DFT results

Formula	Space group	System	Method	Result
Mg2YAs2(10-11) surface	#164	slab thickness = 13.1 Å	r²SCAN	mean nearest-neighbour distance 2.660 Å; slab thickness d between the centres of the outermost atoms 11.46 Å; shortest interatomic distance 2.564 Å
Au2Al	-	(110) slab, ~8 Å thick, outermost Al replaced by Ga	PBEsol	mean nearest-neighbour distance 2.555 Å; vertical distance between the top and bottom atoms 6.770 Å; first-neighbor distance from a substitutional site to the film's host atoms 2.586 Å
TiCuGeSi	P4/nmm	(100) surface, 9.0 Å film	r²SCAN	mean nearest-neighbour distance 2.492 Å; slab thickness d between the centres of the outermost atoms 7.706 Å; shortest interatomic distance 2.416 Å
HgGaSbTe(11-20) surface	#160	slab thickness = 11.1 Å	r²SCAN	mean nearest-neighbour distance 2.666 Å; slab thickness d between the centres of the outermost atoms 9.524 Å; shortest interatomic distance 2.595 Å
TiTaNb2C3(11-20) surface	#160	slab thickness = 6.2 Å	r²SCAN	mean nearest-neighbour distance 2.047 Å; slab thickness d between the centres of the outermost atoms 4.640 Å; shortest interatomic distance 1.976 Å
Ba2Au6Ge3(10-10) surface	#189	slab thickness = 13.6 Å	r²SCAN	mean nearest-neighbour distance 2.688 Å; slab thickness d between the centres of the outermost atoms 11.59 Å; shortest interatomic distance 2.510 Å
LaNiBi	F-43m	(110) surface, 9.4 Å film	r²SCAN	mean nearest-neighbour distance 2.627 Å; slab thickness d between the centres of the outermost atoms 7.302 Å; shortest interatomic distance 2.519 Å
C49 TiSi2	Cmcm	(110) surface, 10.2 Å film	r²SCAN	mean nearest-neighbour distance 2.461 Å; slab thickness d between the centres of the outermost atoms 9.108 Å; shortest interatomic distance 2.370 Å
TaRuSi	Pnma	(010) surface, 3.8 Å film	r²SCAN	mean nearest-neighbour distance 2.455 Å; slab thickness d between the centres of the outermost atoms 2.667 Å; shortest interatomic distance 2.428 Å
CaPd2Zn2(100) surface	#139	slab thickness = 8.2 Å	r²SCAN	mean nearest-neighbour distance 2.602 Å; slab thickness d between the centres of the outermost atoms 6.470 Å; shortest interatomic distance 2.464 Å
ZrSeTe	#8	freestanding sheet, 2-layer stack	r²SCAN+D3(BJ)	mean nearest-neighbour distance 2.750 Å; vertical distance between the top and bottom atoms 10.24 Å; average interlayer spacing 6.547 Å
Sc2Co3Al	-	(10-10) slab, ~9 Å thick, indexed on the ordered crystal's axes, outermost Co replaced by Ni	PBEsol	mean nearest-neighbour distance 2.450 Å; vertical distance between the top and bottom atoms 7.245 Å; first-neighbor distance from a substitutional site to the film's host atoms 2.363 Å
Co5Cu2	Immm	(100) surface, 3.7 Å film	r²SCAN	mean nearest-neighbour distance 2.346 Å; slab thickness d between the centres of the outermost atoms 2.471 Å; shortest interatomic distance 2.216 Å
TiRh2Al3	-	(110) slab, ~8 Å thick, indexed on the ordered crystal's axes, outermost Al replaced by Co	PBEsol	mean nearest-neighbour distance 2.390 Å; vertical distance between the top and bottom atoms 6.368 Å; first-neighbor distance from a substitutional site to the film's host atoms 2.182 Å
Rh2Ni3	-	(0001) slab, ~10 Å thick ({111} of the parent cubic lattice), outermost Ni replaced by Cu	PBEsol	mean nearest-neighbour distance 2.563 Å; vertical distance between the top and bottom atoms 8.394 Å; first-neighbor distance from a substitutional site to the film's host atoms 2.604 Å
ZrZn3	P63/mmc	(0001) surface, 6.5 Å film	r²SCAN	mean nearest-neighbour distance 2.703 Å; slab thickness d between the centres of the outermost atoms 4.431 Å; shortest interatomic distance 2.670 Å
ordered Cd0.75Hg0.25S0.5Te0.5(11-20) surface	#156	slab thickness = 8.7 Å	HSE06	mean nearest-neighbour distance 2.573 Å; slab thickness d between the centres of the outermost atoms 7.566 Å; shortest interatomic distance 2.464 Å
ZnTe(11-20) surface	#181	slab thickness = 9.2 Å	HSE06	mean nearest-neighbour distance 2.625 Å; slab thickness d between the centres of the outermost atoms 9.024 Å; shortest interatomic distance 2.517 Å
FeAlGe(001) surface	#129	slab thickness = 5.5 Å	r²SCAN	mean nearest-neighbour distance 2.414 Å; slab thickness d between the centres of the outermost atoms 3.054 Å; shortest interatomic distance 2.374 Å
NbAu4(101) surface	#139	slab thickness = 8.6 Å	r²SCAN	mean nearest-neighbour distance 2.791 Å; slab thickness d between the centres of the outermost atoms 8.257 Å; shortest interatomic distance 2.755 Å
Sc7Rh2Se2(010) surface	#44	slab thickness = 14.0 Å	r²SCAN	mean nearest-neighbour distance 2.645 Å; slab thickness d between the centres of the outermost atoms 12.44 Å; shortest interatomic distance 2.512 Å
Cu8Ge(100) surface	#139	slab thickness = 7.6 Å	r²SCAN	mean nearest-neighbour distance 2.454 Å; slab thickness d between the centres of the outermost atoms 6.127 Å; shortest interatomic distance 2.438 Å
IrCo(100) surface	#62	slab thickness = 9.1 Å	r²SCAN	mean nearest-neighbour distance 2.555 Å; slab thickness d between the centres of the outermost atoms 7.432 Å; shortest interatomic distance 2.517 Å
MnFe2PdNi2(110) surface	#99	slab thickness = 5.5 Å	PBEsol	mean nearest-neighbour distance 2.446 Å; slab thickness d between the centres of the outermost atoms 4.161 Å; shortest interatomic distance 2.367 Å